NiCs2O2 (space group I4/mmm); GGA-PBEsol; magnetic moment: 0.4 μB per atom
FeMn3Hf2 (space group R-3m), +2% uniaxial strain along [0001]; HSE; magnetic moment: 1.8 μB per atom
NdPt2 (space group Fd-3m); HSE; magnetic moment: 1.2 μB per atom; vs experiment: saturation moment per atom 0.703 μB
MgLu2IrO6 (space group R-3), on the lattice of MgLu2CoO6; PBEsol+SOC; magnetic moment: 0.0 μB per atom
MnNaSb (space group P4/nmm), -1% uniaxial strain along [100]; r2SCAN+rVV10; magnetic moment: 0.0 μB per atom
Al2Co5La (space group I4/mmm); optB88-vdW; magnetic moment: 0.3 μB per atom
RhMn2B2 (space group Cmmm); mBEEF; magnetic moment: 1.3 μB per atom
SnCoLiNaO4 (space group P2/m); optB86b-vdW; magnetic moment: 0.4 μB per atom
CuCeSeTe (space group R-3m); PBEsol+SOC; magnetic moment: 0.2 μB per atom
VScF6 (space group Fm-3m); HSE; magnetic moment: 0.2 μB per atom
MoNbSeTe3 (space group P3m1), +1.5% biaxial strain in the (0001) plane; N12-SX; magnetic moment: 0.1 μB per atom
ScFe2WN (space group P4/mmm); r²SCAN; magnetic moment: 0.0 μB per atom
AgMn2InTe4 (space group I-42m), +1.5% biaxial strain in the (001) plane, other dimensions held; DFT-LDA; magnetic moment: 0.0 μB per atom
ErMg2 (space group Fd-3m); rev-vdW-DF2+U; magnetic moment: 1.0 μB per atom
MnK2Cl5Br (space group I4mm); HSE; magnetic moment: 0.3 μB per atom
FeTaO4 (space group F222); GGA-PBEsol; magnetic moment: 0.0 μB per atom
BiInVF6 (space group P3); DFT-LDA; magnetic moment: 0.3 μB per atom
Pt6CoFe2Hf3 (space group C2/m); HISS; magnetic moment: 0.6 μB per atom
Mn2LuSi2 (space group I4/mmm); WC; magnetic moment: 0.7 μB per atom
MnFe3B2 (space group Fmm2); HISS; magnetic moment: 2.0 μB per atom
CoZn2MnSe4 (space group P-42m); AM05; magnetic moment: 0.9 μB per atom
Fe4AsP (space group Imma); rev-vdW-DF2 (remark: not the ground state); magnetic moment: 0.9 μB per atom
Co8Pd (space group I4/mmm), +1% biaxial strain in the (001) plane; optB88-vdW; magnetic moment: 1.5 μB per atom
Mo3Rh2Co (space group P-6m2), at 8 GPa; DFT-LDA; magnetic moment: 0.0 μB per atom
RuLu2LiO6 (space group P21/c), -0.8% uniaxial strain along [010]; GGA-PBEsol; magnetic moment: 0.3 μB per atom
Pt10WMn (space group C2/m); r2SCAN-L (remark: not the ground state); magnetic moment: 0.4 μB per atom
VCuCdO4 (space group Cm); DFT-LDA; magnetic moment: 0.0 μB per atom
Co6N (space group P-31m); r²SCAN; magnetic moment: 1.6 μB per atom
Fe5SiAs (space group P4/mmm); GGA-PBEsol; magnetic moment: 1.3 μB per atom
NiCoIr2 (space group C2/m), +0.75% uniaxial strain along [100]; HSE; magnetic moment: 1.1 μB per atom
Cr2SrSb2 (space group P-3m1); HSE12s; magnetic moment: 1.6 μB per atom
Ni3Fe2 (space group I4/mmm); GGA-PBEsol; magnetic moment: 1.4 μB per atom; vs experiment: Fe0.4Ni0.6 (alloy, Fm-3m): saturation moment per atom 1.45 μB